Task: estimate the DFT-HSE06 result for an As vacancy in the interfacial region between HfO2 and the Ga-terminated GaAs(001) substrate (1.8 Å into the GaAs from interface 1, the upper cation-terminated (001) face of GaAs against HfO2, at a site bonded to 4 Ga) (remark: one site in one model; one charge is only metastable; includes a wider rearrangement of the stack; not converged with the cell's size; this method missed its lab check; includes rebonding).
Answer: trap energy ET − Ev in GaAs band-edge reference, vertical transition -1 → -2 1.92 eV, relaxation energy after the vertical transition from charge -1 to -2 0.22 eV, trap energy ET − Ev in GaAs band-edge reference, vertical transition -2 → -1 1.17 eV, relaxation energy after the vertical transition from charge -2 to -1 0.53 eV and ΔQ = (Σ mi ΔR_i²)^½ between charge states -1 and -2 19.0 amu^½ Å